{"compound": "bare α-quartz SiO2(0001), closed by siloxane bridges", "system": "reaction H2O → OH* + H* (dissociative adsorption), 1.44 nm² cell", "method": "HSE06-D3(BJ)//r2SCAN+rVV10 with a ωB97M-V cluster correction", "remark": "r2SCAN+rVV10 missed its lab check on barriers; may be largely strain; the products lie above the transition state; the saddle covers only part of the step", "E(TS) − E(adsorbed reactants) [eV]": 1.66, "ΔETS (vs. separated reactants) [eV]": 1.48}
{"compound": "hydroxylated monoclinic HfO2(-111), with 2.3 terminal OH and 2.3 bridging OH per nm²", "system": "surface O atom (bonded to 3 Hf, and to Hf of the adsorbate; 1.1 Å below the adsorbate-free surface's top heavy atom) beside the adsorbed product of the step O-H* + HfCp(NMe2)3 → O-Hf(C5H5)(NMe2)2* + HNMe2, coverage 0.76 per nm²", "method": "r2SCAN ΔSCF on r2SCAN+rVV10 geometries", "remark": "its lab check passed, but had no case like this; the product may have lower forms", "O 1s BE (vs. E_vac of the adsorbate-free surface, one-point calibration to experiment) [eV]": 535.15, "O 1s BE shift from the substrate signal [eV]": -0.05, "O 1s XPS shift due to initial-state effects, measured from the substrate's own peak [eV]": -0.04, "core-hole screening contribution to the O 1s BE shift relative to the substrate signal [eV]": -0.01}
{"compound": "C2H4(ads) → CH2CH(ads) + H(ads) on the Ru(10-15) surface", "method": "r2SCAN+rVV10//rev-vdW-DF2", "remark": "not checked against measurements", "reaction energy for separately adsorbed reactants and products [eV]": -0.17}
{"compound": "InGaZnO4 quenched into the amorphous state at 270 K ps⁻¹", "system": "Ga atom (neighbours O at 1.88, 1.88, 1.98 and 1.99 Å; H at 1.80 Å; nearest metal In at 2.99 Å; 1.8 Å from the defect) at an O vacancy holding one H (charge +1; as H on metal; the missing O was bonded to 1 In, 1 Ga and 1 Zn; nearest metals Ga at 2.0 Å, In at 2.1 Å, Zn at 2.7 Å, In at 3.1 Å and Ga at 3.4 Å)", "method": "DFT-r2SCAN", "remark": "not checked against measurements; a learned potential made the glass; without the cell's charged background, about 0.2 eV higher per unit of positive charge; with the core hole its sign may differ", "Ga 1s binding energy shift without final-state effects, relative to the Ga average in the defect-free film [eV]": 0.25, "Ga 1s binding energy shift in the initial-state approximation, relative to the same atom without the defect [eV]": 0.42}
{"compound": "diamond cubic Si", "system": "As_Si–S_Si, charge +1, atom: S with 3 Si at 2.27 to 2.28 Å, part of the defect", "method": "HSE06 ΔSCF on r2SCAN geometries", "remark": "such values missed their lab check, which had only other elements; one k-point can split like atoms by about 0.3 eV; less sure, as charge may have moved towards the hole", "S 2p XPS chemical shift vs. S on the Si site (q = 0) [eV]": 0.25}